{"compound": "Si dangling bond back-bonded to two C and one O near the SiO2/3C-SiC(001) interface", "system": "0.8 Å into the 3C-SiC from interface 1, total charge 0, reaction: Si• + H2 → Si-H + H", "method": "r2SCAN+rVV10", "remark": "one path at one site in one model; the reactants have a lower arrangement; the same calculation in HSE06 missed its lab check", "forward reaction barrier [eV]": 0.72}
{"compound": "regular Si-O bond near the interface of SiO2-covered Si0.75Ge0.25(001) strained to the Si lattice constant", "system": "0.6 Å into the Si0.75Ge0.25 from interface 1, total charge 0, reaction: Si-O + NH3 → Si-NH2 + H-O", "method": "r2SCAN+rVV10", "remark": "one path at one site in one model; the bonds that change differ from those named; not checked against measurements", "forward reaction barrier [eV]": 1.85, "Ea,rev [eV]": 0.25, "total-energy change from initial to final state [eV]": 1.60}
{"compound": "an O vacancy near the interface of amorphous ZrO2 on amorphous Al2O3", "system": "5.4 Å into the amorphous ZrO2 from interface 1, total charge +2, reaction: H in the O vacancy + H on a nearby anion → the vacancy + H2", "method": "DFT-r2SCAN", "remark": "one path at one site in one model; not checked against measurements", "forward reaction barrier [eV]": 0.40, "Ea,rev [eV]": 0.53, "total-energy change from initial to final state [eV]": -0.13}
{"compound": "interface-adjacent O vacancy for o-HfO2(100) on a-SiO2", "system": "0.3 Å into the orthorhombic HfO2 from interface 2, total charge +1, reaction: H in the O vacancy → the vacancy + H on a nearby anion", "method": "DFT-r2SCAN", "remark": "one path at one site in one model; not checked against measurements", "forward reaction barrier [eV]": 2.26, "Ea,rev [eV]": 1.16, "total-energy change from initial to final state [eV]": 1.11}
{"compound": "N dangling bond bonded to three Ga, close to the interface of SiO2 on polar GaN faces", "system": "0.8 Å into the GaN from interface 2, the N face, (000-1), of GaN against SiO2, total charge 0, reaction: N-H + H′2 → N-H′ + HH′", "method": "DFT-r2SCAN", "remark": "one path at one site in one model; not checked against measurements", "forward reaction barrier [eV]": 2.13, "Ea,rev [eV]": 2.13, "total-energy change from initial to final state [eV]": 0.00}
{"compound": "Ge dangling bond backed by two Si and one Ge near the interface of SiO2 on relaxed Si0.25Ge0.75(001)", "system": "1.4 Å into the Si0.25Ge0.75 from interface 1, total charge 0, reaction: Ge-H → bare Ge + H in a nearby bond", "method": "DFT-r2SCAN", "remark": "one path at one site in one model; more than one step, with one saddle converged; the same calculation in HSE06 missed its lab check", "forward reaction barrier [eV]": 2.15, "Ea,rev [eV]": 0.62}
{"compound": "a Si dangling bond (backed by two Si and one O) near the interface of HfO2 on Si(001)", "system": "0.6 Å into the Si from interface 2, the lower (001) face of Si against HfO2, total charge -1, reaction: Si-H → H in one of that atom's back bonds", "method": "DFT-HSE06", "remark": "one path at one site in one model; a carrier stays in the bands, so the reacting atoms have another charge; this method missed its lab check", "forward reaction barrier [eV]": 2.10, "Ea,rev [eV]": 0.11, "total-energy change from initial to final state [eV]": 1.98}
{"compound": "V_O centre in the near-interface region of Al2O3 on cation-terminated In0.5Ga0.5As(001)", "system": "5.8 Å into the amorphous Al2O3 from interface 1, the upper cation-terminated (001) face of In0.5Ga0.5As against Al2O3, total charge 0, reaction: the O vacancy + H2 → 2 H on its cations", "method": "HISS", "remark": "one path at one site in one model; not checked against measurements", "forward reaction barrier [eV]": 0.16, "Ea,rev [eV]": 2.21, "total-energy change from initial to final state [eV]": -2.06}
{"compound": "Si_2O≡Si dangling bond near the Si(001)/HfSiO4 interface", "system": "0.7 Å into the Si from interface 1, the upper (001) face of Si against HfSiO4, total charge +1, reaction: Si-H + H on an anion → bare Si + H2", "method": "HISS", "remark": "one path at one site in one model; the reactants have a lower arrangement; the same calculation in HSE06 missed its lab check", "forward reaction barrier [eV]": 0.71, "total-energy change from initial to final state [eV]": 0.60}
{"compound": "near-interface Si-O bond in HfO2/SiO2 on Si0.75Ge0.25(001) strained to the Si lattice", "system": "1.7 Å into the amorphous SiO2 from interface 1, the upper (001) face of Si0.75Ge0.25 against SiO2, total charge 0, reaction: among the atoms of Si-O + H2, a step that breaks Hf-H and H-H and forms O-H and Si-H", "method": "DFT-HSE06", "remark": "one path at one site in one model; a more direct path may be much lower; not checked against measurements", "forward reaction barrier [eV]": 2.92, "Ea,rev [eV]": 0.97}
{"compound": "unsaturated Si bond on an Si atom bonded to one Ge, one O and one Si near the interface of HfO2/SiO2 on Si0.5Ge0.5(001) with the in-plane lattice constant of Si", "system": "0.4 Å into the Si0.5Ge0.5 from interface 4, the lower (001) face of Si0.5Ge0.5 against SiO2, total charge 0, reaction: Si-H + H′2 → Si-H′ + HH′", "method": "HISS", "remark": "one path at one site in one model; the same calculation in HSE06 missed its lab check", "forward reaction barrier [eV]": 2.48}
{"compound": "Si_2O≡Si dangling bond near the Si(001)/SiO2 interface", "system": "1.2 Å into the Si from interface 1, total charge 0, reaction: Si-H → bare Si + H on a nearby anion", "method": "DFT-r2SCAN", "remark": "one path at one site in one model; the same calculation in HSE06 missed its lab check", "forward reaction barrier [eV]": 2.99}
{"compound": "single O vacancy in the near-interface region of an amorphous SiO2/(-201)-oriented β-Ga2O3 structure", "system": "1.7 Å into the β-Ga2O3 from interface 1, total charge +2, reaction: H in the O vacancy + H on a nearby anion → the vacancy + H2", "method": "DFT-HSE06", "remark": "one path at one site in one model; the reactants have a lower arrangement; not checked against measurements", "forward reaction barrier [eV]": 1.13, "total-energy change from initial to final state [eV]": 0.50}
{"compound": "V_O near the interface of amorphous SiO2 deposited on monolayer MoS2", "system": "4.5 Å into the amorphous SiO2 from interface 1, total charge 0, reaction: Si-Si + H2O → Si-OH + H-Si", "method": "HISS", "remark": "one path at one site in one model; may include a change elsewhere in the stack; the reactants have a lower arrangement; not checked against measurements", "forward reaction barrier [eV]": 2.39}
{"compound": "(Ge)(O)(Si)Si dangling-bond center, with the DB on the central Si, near the SiO2/Si0.5Ge0.5(001) interface (Si0.5Ge0.5 coherently strained to Si)", "system": "0.7 Å into the Si0.5Ge0.5 from interface 2, total charge 0, reaction: Si-H → bare Si + H on a nearby anion", "method": "RPBE", "remark": "one path at one site in one model; the same calculation in HSE06 missed its lab check", "forward reaction barrier [eV]": 2.97, "Ea,rev [eV]": 0.55, "total-energy change from initial to final state [eV]": 2.41}
{"compound": "a Ge dangling bond (backed by two Ge and one O) near the interface of Al2O3 on Ge(001)", "system": "0.9 Å into the Ge from interface 1, the upper (001) face of Ge against Al2O3, total charge 0, reaction: Ge• + HCl → Ge-Cl + H", "method": "HISS", "remark": "one path at one site in one model; the released atom ends up bonded, not free; not checked against measurements", "forward reaction barrier [eV]": 0.30, "Ea,rev [eV]": 1.35, "total-energy change from initial to final state [eV]": -1.04}
{"compound": "V_O near the HfO2/GaAs(110) interface", "system": "0.0 Å into the GaAs from interface 1, the upper (110) face of GaAs against HfO2, total charge +1, reaction: H in the O vacancy → the vacancy + H on a nearby anion", "method": "DFT-r2SCAN", "remark": "one path at one site in one model; not checked against measurements", "forward reaction barrier [eV]": 1.52, "Ea,rev [eV]": 0.56, "total-energy change from initial to final state [eV]": 0.96}
{"compound": "regular Si-O bond near the Al2O3/Si(001) interface", "system": "0.0 Å into the Si from interface 1, the upper (001) face of Si against Al2O3, total charge 0, reaction: Si-O + HF → Si-F + H-O", "method": "r2SCAN+rVV10", "remark": "one path at one site in one model; not checked against measurements", "forward reaction barrier [eV]": 2.32, "Ea,rev [eV]": 0.97, "total-energy change from initial to final state [eV]": 1.35}
{"compound": "In DB (neighbors: 2 As, 1 O) near the Al2O3/InAs(001) interface (In-terminated InAs)", "system": "0.7 Å into the InAs from interface 2, the lower cation-terminated (001) face of InAs against Al2O3, total charge 0, reaction: In• + NH3 → In-NH2 + H", "method": "RPBE", "remark": "one path at one site in one model; the released atom ends up bonded, not free; more than one step, with one saddle converged; a carrier stays in the bands, so the reacting atoms have another charge; not checked against measurements", "forward reaction barrier [eV]": 2.27, "Ea,rev [eV]": 0.96}
{"compound": "pristine Hf-O bond near the interface of amorphous HfO2 on one-layer WSe2", "system": "2.4 Å into the amorphous HfO2 from interface 1, total charge 0, reaction: Hf-O + HF → Hf-F + H-O", "method": "HSE06+D3(BJ)", "remark": "one path at one site in one model; not checked against measurements", "forward reaction barrier [eV]": 1.05, "Ea,rev [eV]": 1.26, "total-energy change from initial to final state [eV]": -0.21}
{"compound": "non-defective O atom near the interface of amorphous Al2O3 on SnO(001)", "system": "1.5 Å into the amorphous Al2O3 from interface 2, total charge +1, reaction: O-H → H on another O, sought towards the channel's middle", "method": "HISS", "remark": "one path at one site in one model; not checked against measurements", "forward reaction barrier [eV]": 1.76, "Ea,rev [eV]": 1.93, "total-energy change from initial to final state [eV]": -0.17}
{"compound": "ordinary Al–O bond near the interface between the Al2SiO5 film and the GaN(0001) surface", "system": "1.4 Å into the amorphous Al2SiO5 from interface 1, the Ga face, (0001), of GaN against Al2SiO5, total charge 0, reaction: among the atoms of Al-O + HF, a step that breaks O-H, O-Al, O-Al, Al-F, Al-O and Al-F and forms O-H, Al-O, Al-F and Al-O", "method": "HISS", "remark": "one path at one site in one model; a more direct path may be much lower; an end point may not be fully relaxed; more than one step, with one saddle converged; not checked against measurements", "forward reaction barrier [eV]": 1.24}
{"compound": "dangling bond on an As atom back-bonded to two Ga atoms close to the As-terminated GaAs(001)/Al2O3 interface", "system": "0.7 Å into the GaAs from interface 1, the upper As-terminated (001) face of GaAs against Al2O3, total charge 0, reaction: among the atoms of As-H + HF, a step that breaks As-H and F-H and forms As-As and H-H", "method": "HISS", "remark": "one path at one site in one model; a more direct path may be much lower; the start was held apart, and is no minimum; a doubtful saddle; no saddle lies above both ends; not checked against measurements", "forward reaction barrier [eV]": 0.00}
{"compound": "Ge_2O≡Ge dangling bond near the Ge(001)/GeO2 interface", "system": "0.9 Å into the Ge from interface 1, total charge 0, reaction: among the atoms of Ge-H + HCl, a step that breaks Ge-H and O-H and forms Ge-Cl and H-H", "method": "HISS", "remark": "one path at one site in one model; a more direct path may be much lower; not checked against measurements", "forward reaction barrier [eV]": 1.27}
{"compound": "regular Sn-O bond near the interface of amorphous SiO2 on rutile SnO2(101)", "system": "0.8 Å into the rutile SnO2 from interface 1, total charge 0, reaction: Sn-O + H2 → Sn-H + H-O", "method": "r2SCAN+rVV10", "remark": "one path at one site in one model; the bonds that change differ from those named; not checked against measurements", "forward reaction barrier [eV]": 0.70, "Ea,rev [eV]": 1.54, "total-energy change from initial to final state [eV]": -0.84}
{"compound": "N3≡Si• dangling bond near the Si3N4/Al0.25Ga0.75N polar-face interfaces", "system": "1.0 Å into the amorphous Si3N4 from interface 2, the N face, (000-1), of Al0.25Ga0.75N against Si3N4, total charge 0, reaction: Si-H + NH3 → Si-NH2 + H2", "method": "RPBE", "remark": "one path at one site in one model; not checked against measurements", "forward reaction barrier [eV]": 1.81, "Ea,rev [eV]": 1.18, "total-energy change from initial to final state [eV]": 0.63}
{"compound": "N dangling bond (backed by two Si) near the interface of Si3N4 on the polar faces of GaN", "system": "3.3 Å into the amorphous Si3N4 from interface 1, the Ga face, (0001), of GaN against Si3N4, total charge 0, reaction: N• + H2 → N-H + H", "method": "HISS", "remark": "one path at one site in one model; not checked against measurements", "forward reaction barrier [eV]": 0.37, "Ea,rev [eV]": 0.97, "total-energy change from initial to final state [eV]": -0.60}
{"compound": "N3≡Ga• dangling bond near the SiO2/Al0.25Ga0.75N polar-face interfaces", "system": "0.6 Å into the Al0.25Ga0.75N from interface 1, the metal face, (0001), of Al0.25Ga0.75N against SiO2, total charge 0, reaction: among the atoms of Ga• + HCl, a step that breaks Ga-Cl, Ga-H, Ga-O and Cl-H and forms Al-Cl and O-H", "method": "LC-ωPBE", "remark": "one path at one site in one model; a more direct path may be much lower; not checked against measurements", "forward reaction barrier [eV]": 0.07, "Ea,rev [eV]": 0.96}
{"compound": "missing nitrogen atom near the interface of Al0.25Ga0.75N coherently grown on GaN(0001)", "system": "1.6 Å into the GaN from interface 1, the Ga face, (0001), of GaN against Al0.25Ga0.75N, total charge +1, reaction: the N vacancy + H2 → 2 H on its cations", "method": "HISS", "remark": "one path at one site in one model; not checked against measurements", "forward reaction barrier [eV]": 0.17, "Ea,rev [eV]": 2.20, "total-energy change from initial to final state [eV]": -2.02}
{"compound": "N dangling bond with three Al back bonds close to the interface of Al2O3 on (0001) Al0.25Ga0.75N", "system": "1.1 Å into the Al0.25Ga0.75N from interface 2, the N face, (000-1), of Al0.25Ga0.75N against Al2O3, total charge 0, reaction: N-H + H′2 → N-H′ + HH′", "method": "HISS", "remark": "one path at one site in one model; not checked against measurements", "forward reaction barrier [eV]": 2.23, "Ea,rev [eV]": 2.23, "total-energy change from initial to final state [eV]": 0.00}
{"compound": "a regular Hf-O bond near the interface of HfO2 on In-terminated InP(001)", "system": "3.0 Å into the amorphous HfO2 from interface 1, the upper cation-terminated (001) face of InP against HfO2, total charge 0, reaction: Hf-O + H2 → Hf-H + H-O", "method": "DFT-HSE06", "remark": "one path at one site in one model; the bonds that change differ from those named; may include a change elsewhere in the stack; not checked against measurements", "forward reaction barrier [eV]": 0.52, "Ea,rev [eV]": 0.63, "total-energy change from initial to final state [eV]": -0.11}
{"compound": "two-Al-backed O dangling-bond trap near the amorphous Al2O3/single-layer MoS2 interface", "system": "1.2 Å into the amorphous Al2O3 from interface 1, total charge 0, reaction: O-H → bare O + H on a nearby anion", "method": "HSE06+D3(BJ)", "remark": "one path at one site in one model; not checked against measurements", "forward reaction barrier [eV]": 0.13}